At the hybrid DFT (HSE06) level, β-K2SO4-type Cs2SeO4 shows a computed band gap of 6.19 eV.